formula  case  method  quadrupole interaction constant eQV_zz/h for zirconium-91 [MHz]  quadrupole asymmetry parameter  net unpaired spin inside the atomic Voronoi polyhedron [electrons]  N$_s$↑ − N$_s$↓ in the atom's PAW sphere [electrons]  integrated p spin density inside the atomic PAW sphere [electrons]  d-orbital spin population in the atom's PAW sphere [electrons]
monoclinic ZrO$_2$  lanthanum-vacancy pair (LaZr–VO), charge +2, spin 1/2, on the O site with 3 Zr at a mean 2.09 Å, about C1 symmetry, nucleus: Zr with 7 O at 2.04 to 2.25 Å, 2.21 Å from the atom with the most spin  HSE06  27.0  0.45  -0.012  -0.002  -0.001  -0.009